First-principles data

La2Au3ZnGa4 in P-4m2, neutral La-on-Au antisite (4-fold site), 30-atom cell
functional: r²SCAN+SOC
mean density of states in a window of roughly ±0.4 eV centred on EF: 0.417 states/eV per atom

Cu2O in Cmcm, (110)-oriented surface, 13.1 Å thick film
functional: r2SCAN
γ_surf: 0.5 J/m^2

ScTiIr in P-62m, (10-10) surface, 3.8 Å film
functional: r2SCAN
nearest-neighbor distance averaged over all atoms: 2.485 Å
film thickness (nucleus to nucleus): 3.334 Å
shortest interatomic distance: 2.336 Å

Fe13Ge3 in Pm-3m, Be substituting for Fe (site 1 of 4), 1 in 26
functional: r2SCAN
mean density of states in a window of roughly ±0.4 eV centred on EF: 0.680 states/eV per atom
DOS spin polarization near EF: -48.44 %
largest single-site spin moment (m_max): 2.892 Bohr magnetons

Hf6PtSe2 in P31m, S substituting for Se, 1 in 12
functional: r2SCAN
substitutional energy: -0.3 eV

Ca2Cu3NiAs4 in P-4m2, neutral Cu-on-Ca antisite, 30-atom cell
functional: r2SCAN
mean density of states in a window of roughly ±0.4 eV centred on EF: 0.392 states/eV per atom

Cu3SbSe4 in P-43m, substitutional bismuth on the selenium site, 1/16 substitution
functional: HISS
mean density of states in a window of roughly ±0.4 eV centred on EF: 0.221 states/eV per atom

RbHgTlCl6 in P312, (11-20)-oriented surface, 13.6 Å thick film
functional: HISS
electron affinity (EA): 4.7 eV

Mn2NiO8 in P-3, two-dimensional crystal, thickness 1 layer
functional: r2SCAN
electron affinity (EA): 7.0 eV

SiO2 in I-42d, Bi substituting for Si, 1 in 16
functional: rev-vdW-DF2
cell spin magnetic moment: 1 Bohr magnetons
largest single-site spin moment (m_max): 0.159 Bohr magnetons

Sr2MgAu in P4/mmm
functional: r2SCAN
volume: 32 Å³ per atom

SnGe4C in I-4m2
functional: HSE06
remark: doubtful: it includes the strain energy of another functional's geometry
formation energy per atom: 0.5 eV atom⁻¹

ZrPtSe4 in C2/m, two-dimensional crystal, 2L
functional: LDA
E_vac − E_VBM: 5.5 eV

MgLaCuP2 in P3m1
functional: GW (G₀W₀@r²SCAN)
calculated direct gap Eg,dir: 1.758 eV

TiRhAs in P31m, substitutional magnesium on the titanium site, 1/9 substitution
functional: PBEsol
substitutional energy: 1.1 eV

Sr2CuCrO3S in P4/nmm, substitutional nickel on the copper site, 25% Ni substitution
functional: PBEsol
cell spin magnetic moment: 11 Bohr magnetons
largest single-site spin moment (m_max): 2.248 Bohr magnetons